Simulation summary

* FeAsSe in P2₁/c, No. 14: DFT-PBEsol density 7.61 g/cm³ [measured: density = 7.24 g/cm³ (arsenopyrite type, 298 K, X-ray density)]
* BaLaDyMgSe₂S₃ in Cmc2₁, No. 36: DFT-PBE density 5.09 g/cm³, energy above competing phases 38 meV/atom
* ThAl₃ in Pm3̄m, No. 221: DFT-r2SCAN density 6.02 g/cm³, cohesive energy 4.48 eV/atom, states at Fermi level 0.482 per eV per atom [measured: ThAl3 (hexagonal, P63/mmc): density = 6.14 g/cm³ (powder, experimental density; X-ray density is identical)]
* BeV₂N₄ in I4̄, No. 82, no spin: DFT-r2SCAN density 3.59 g/cm³, cohesive energy 5.39 eV/atom
* La₂Ru₃Rh in R3̄m, No. 166: DFT-PBEsol density 10.34 g/cm³, states at Fermi level 1.02 per eV per atom
* NiZrO₃ in P2₁/c, No. 14, no spin: DFT-PBE density 5.83 g/cm³, cohesive energy 6.29 eV/atom
* Mg₃Fe₂H₁₄ in P3̄, No. 147: DFT-r2SCAN density 2.48 g/cm³, energy above competing phases 127 meV/atom, cohesive energy 2.58 eV/atom
* TlAg3S2 in C2/m: DFT-PBE density 6.74 g/cm³, energy above competing phases 34 meV/atom, cohesive energy 2.74 eV/atom
* Cr₃GeC in Cmcm, No. 63, no spin: DFT-r2SCAN density 7.26 g/cm³, cohesive energy 4.28 eV/atom, states at Fermi level 1.21 per eV per atom
* SrB₂O₄ in Pbcn, No. 60: DFT-r2SCAN density 3.34 g/cm³, energy above competing phases 7 meV/atom, cohesive energy 6.56 eV/atom
* CoCrS₂ in R3m, No. 160: r2SCAN+rVV10 density 4.60 g/cm³, cohesive energy 4.41 eV/atom, states at Fermi level 0.443 per eV per atom
* Na₃AuO₂ in P4₂/mnm, No. 136: DFT-r2SCAN density 4.65 g/cm³, energy above competing phases -44 meV/atom, cohesive energy 3.26 eV/atom
* MgHgO2 in R-3m: DFT-r2SCAN density 8.00 g/cm³, energy above competing phases -2 meV/atom, cohesive energy 3.65 eV/atom
* Sr8RuSi in P4/nmm: DFT-r2SCAN density 2.93 g/cm³, energy above competing phases 12 meV/atom, cohesive energy 2.72 eV/atom, states at Fermi level 1.25 per eV per atom
* Lu₂NbO₅(OH) in Pc, No. 7: DFT-r2SCAN density 7.88 g/cm³, energy above competing phases 42 meV/atom, cohesive energy 6.60 eV/atom
* Sr₂Ni₃Ge₂ in R3̄m, No. 166: DFT-r2SCAN density 5.57 g/cm³, energy above competing phases 313 meV/atom, cohesive energy 3.78 eV/atom, states at Fermi level 0.69 per eV per atom
* Na₄Sn₃S₈ in C2/c, No. 15: DFT-r2SCAN density 3.19 g/cm³, energy above competing phases 28 meV/atom, cohesive energy 3.41 eV/atom [measured: density = 3.23 g/cm³ (monoclinic)]
* La₃Cu₄Sn₄ in Immm, No. 71: DFT-r2SCAN density 7.55 g/cm³, energy above competing phases 6 meV/atom, cohesive energy 4.24 eV/atom, states at Fermi level 0.26 per eV per atom
* RbPd₃Pb₂ in P6/mmm, No. 191: DFT-r2SCAN density 9.49 g/cm³, energy above competing phases 76 meV/atom, cohesive energy 3.37 eV/atom, states at Fermi level 0.42 per eV per atom
* Sr₂Sn(OH)₈ in P2₁/c, No. 14: r2SCAN+rVV10 density 3.90 g/cm³, energy above competing phases -12 meV/atom, cohesive energy 4.32 eV/atom
* BaB₅C in P4mm, No. 99: DFT-PBE density 4.65 g/cm³, energy above competing phases 127 meV/atom, cohesive energy 6.11 eV/atom, states at Fermi level 0.12 per eV per atom
* P₈O₁₅ in R3, No. 146: r2SCAN+D4 density 2.45 g/cm³, energy above competing phases 120 meV/atom
* Ti₃Ni₇Be₂ in R3̄m, No. 166: DFT-r2SCAN density 6.89 g/cm³, cohesive energy 4.86 eV/atom, states at Fermi level 0.72 per eV per atom
* CsVI₃ in P6₃/mmc, No. 194: r2SCAN+rVV10 density 4.93 g/cm³, energy above competing phases -31 meV/atom, cohesive energy 3.28 eV/atom